formula	symmetry	system	functional	mean outward shift of the defect site's first shell of neighbours [Å]	largest shift of a host atom [Å]
GeSi₃	C2/m	neutral Si monovacancy (next to 2 Ge and 2 Si), 32-atom supercell	DFT-PBEsol	-0.330	0.376
MgHgS₂	R3m	neutral Mg antisite on the Hg site, 28-atom supercell	DFT-PBE	-0.113	0.115
TiSi4C5	R3m	neutral C vacancy (site 3 of 5), 40-atom cell	DFT-PBEsol	-0.040	0.215
Ge₁₁Si	P1	neutral Ge monovacancy (site 7 of 11), 24-atom supercell	DFT-PBE	-0.165	0.345